{"compound": "zinc-blende CuCl", "space_group": "F-43m", "method": "r2SCAN+D3", "electronic permittivity": 4.53, "observed": "electronic permittivity = 3.7"}